Hf2TiSSe5 (Cm, #8), at 3 gigapascals by r2SCAN+D3(BJ) → atomic volume 22.0 Å³ per atom
Ba2ScBiO6 (Fm-3m, #225) by MACE-MPA-0 (machine-learned potential) → lowest q = 0 optical phonon frequency ν_opt (minus sign if imaginary) -61.78 cm⁻¹
Hf2S (P63/mmc) by SevenNet-l3i5 (machine-learned potential) → atomic volume 19.5 Å³ per atom
IrPtCu2Al4 (P3m1, #156) by DFT (PBEsol) → lowest q = 0 optical phonon frequency ν_opt (minus sign if imaginary) 74.52 cm⁻¹
HfTiSi (I4/mmm) by HSE03 → D(E) averaged from about 0.2 eV below to about 0.2 eV above E_F 0.749 states/eV per atom
Sr3Bi2O4Te2 (R-3m) by DFT (LDA) (remark: doubtful: it includes the strain energy of another functional's geometry) → enthalpy of formation -1.86 eV/atom
SrP (C2/m, #12) by DFT (r2SCAN) → D(E) averaged from about 0.4 eV below to about 0.4 eV above E_F 0.596 states/eV per atom, highest Gamma-point phonon wavenumber of the calculated cell 524.6 cm⁻¹
FeNi4 (Immm, #71) by DFT (PBEsol) → longitudinal sound velocity v_l (polycrystalline) 6.323 km s⁻¹, transverse acoustic velocity v_T in polycrystalline form 3.409 km s⁻¹, elastic-constant Debye temperature T_D 516.5 K
Hf3Rh2Cu (P4/mmm, #123), in the unit cell of Hf3Co2Cu by DFT (r2SCAN) → average distance from each atom to its closest neighbor 2.729 Å, mean bond length between the Rh site and its 8 nearest neighbours 2.744 Å
BaGa2PbO6 (R-3, #148) by HISS → bulk modulus 111 GPa
HfGe2Si3N8 (R-3m, #166) by PET-OMat-S+D3(BJ) (machine-learned potential) → stiffness matrix element C44 160.9 GPa, Voigt-Reuss-Hill Poisson ratio ν_VRH 0.208, longitudinal sound velocity v_l (polycrystalline) 8.530 km s⁻¹, transverse acoustic velocity v_T in polycrystalline form 5.178 km s⁻¹, elastic-constant Debye temperature T_D 798.3 K
CoRuPd4Al6 (I4/mmm, #139) by hybrid DFT (HSE06) → VRH shear modulus G 83.81 GPa, Young's modulus E in the Hill approximation 217.1 GPa, Voigt-Reuss-Hill Poisson ratio ν_VRH 0.295, longitudinal sound velocity v_l (polycrystalline) 6.146 km s⁻¹, transverse acoustic velocity v_T in polycrystalline form 3.313 km s⁻¹, elastic-constant Debye temperature T_D 461.9 K
MgVI4 (R-3m, #166), uniaxial strain ε = +3.6% along [11-20] by PET-OMat-S+D3(BJ) (machine-learned potential) (remark: without LO-TO splitting) → highest Γ-point phonon frequency 280 cm⁻¹
MgZr2Pd3 (P4/mmm, #123) by DFT (r2SCAN) → enthalpy of formation -0.65 eV/atom
PdIn (P63/mmc), on the lattice of AuIn by DFT (r2SCAN) → average distance from each atom to its closest neighbor 2.831 Å, mean bond length between the Pd site and its 8 nearest neighbours 2.838 Å
Fr2TlInBr6 (Fm-3m) by RS-DDH → computed minimum vertical band gap 4.022 eV
Ti3VC2Sb2 (P3m1, #156) by PET-OMAD-S (machine-learned potential) → lowest q = 0 optical phonon frequency ν_opt (minus sign if imaginary) 83.78 cm⁻¹
LaLu3S8 (P1) by r2SCAN+rVV10 → enthalpy of formation -2.04 eV/atom
Mg3NSb (Pm-3m, #221) by DFT (r2SCAN) → Voigt-Reuss-Hill Poisson ratio ν_VRH 0.188, longitudinal sound velocity v_l (polycrystalline) 6.500 km s⁻¹, transverse acoustic velocity v_T in polycrystalline form 4.031 km s⁻¹, elastic-constant Debye temperature T_D 521.4 K
Be2SnGeSb2As2 (C2, #5) by HISS → computed energy band gap 0.80 eV
Cd2Zn5S4Se3 (R3m, #160) by hybrid DFT (HSE06) → computed minimum vertical band gap 1.704 eV
Rb2WO2F4 (C2/m, #12), in the unit cell of K2WO2F4 by DFT (r2SCAN) → average distance from each atom to its closest neighbor 2.086 Å, mean bond length between the Rb site and its 12 nearest neighbours 2.938 Å
K2Mg2PSb (P4mm) by DFT (r2SCAN) → crystallographic density D_x 2.727 g/cm3, average distance from each atom to its closest neighbor 2.994 Å, unit-cell parameter a 4.626 Å, lattice constant c 7.955 Å, mean bond length between the K site and its 13 nearest neighbours 3.714 Å
RhPt2Zn3 (P4/mmm, #123) by DFT (PBEsol) → in-plane ρ_0 × λ (⊥ c) 15.13 10⁻¹⁶ Ω m², ρ_0 × λ (∥ c) 22.02 10⁻¹⁶ Ω m², Voigt-Reuss-Hill Poisson ratio ν_VRH 0.381